First-principles data

We ran HSE06 on As on C's site next to N on C's site in C [Fd-3m] (charge +1, spin 1/2, about Cs symmetry, nucleus: N with 2 C at 1.44 Å and 1 As at 1.71 Å, part of the defect, 2.05 Å from the atom with the most spin) and found that its ¹⁴N isotropic hyperfine coupling constant is 99.3 MHz, its nitrogen-14 anisotropic hyperfine parameter (A∥ − a)/2 is 9.25 MHz, its e²Qq/h (¹⁴N) is -5.06 MHz, its EFG asymmetry (Vxx − Vyy)/Vzz is 0.15, its Voronoi spin population of the atom is 0.166 electrons and its net s-electron spin within the atom's projector augmented-wave sphere is 0.031 electrons. When the reaction O-InMe2* + H2O → O-InMe(OH)* + CH4 (co-reactant's ligand exchange; following O-H* + InMe3 → O-InMe2* + CH4; the grafted In is bonded to one O and one OH of the surface) on hydroxylated Al2O3(0001) of the α phase, with 15.3 bridging OH groups per nm² (periodic cell with a 1.37 nm² cross section) is calculated with r²SCAN+rVV10, the calculated thin-slab band gap including surface states before the reaction is 4.57 eV, the calculated electronic gap of the thin slab model with its surface states in the TS structure is 4.44 eV and the calculated thin-slab band gap including surface states after the reaction and removal of any gaseous product is 4.49 eV. When the gas-phase dissociation GeMe3(dmp)⁺ (rearranged) → GeMe3 + dmp⁺ (rearranged) (dmp: 3-dimethylaminopropyl) is calculated with ωB97M-V//ωB97X-D3(BJ) (remark: not checked against measurements), the ΔE_diss(0 K) is 1.03 eV. We ran LAK with a full core hole on r²SCAN geometries on an O atom (neighbours Ga at 1.81 Å (which has 4 O), In at 2.09 Å (5 O), In at 2.15 Å (5 O), Zn at 2.37 Å (5 O)) in amorphous InGaZnO4 with a low mass density of 5.53 g cm⁻³ (defect-free quenched configuration #8, spectral broadening 1 eV, measured ZnO peak used as the energy calibration standard) (remark: not checked against measurements; a learned potential made the glass) and found that its O K-edge XANES peak height (absolute cross section, peak 1 of 2) is 0.77 Mb and its σ_peak (O K-edge, 2nd of 2 peaks) is 0.96 Mb.